First-principles data

Crystal	Symmetry	Method	Energy of formation [eV per atom]
YZr$_2$Te$_3$	P$\bar{6}$m2, hexagonal	r2SCAN+rVV10	-1.21
ScMn3P3	R3m	r2SCAN+rVV10	-0.82